Simulation summary

gaseous La(OH)(OEt)2⁺, doublet, cation of: diethoxo(hydroxo)lanthanum | ωB97X-D3(BJ) | ZPE 4.070 eV
gaseous LaCl3(CO)⁺, doublet, cation of: carbonyltrichlorolanthanum | ωB97X-D3(BJ) | ZPE 0.266 eV | lowest harmonic frequency 16 cm-1 | ω_max (harmonic) 2335 cm-1
gaseous MgCp(CF3), name: (cyclopentadienyl)(trifluoromethyl)magnesium | ωB97X-D3(BJ) | ZPE 2.657 eV
gaseous MgH(NiPr2)⁻, doublet, anion of: (diisopropylamido)hydridomagnesium | ωB97X-D3(BJ) (remark: the ion is at best metastable) | ZPE 5.396 eV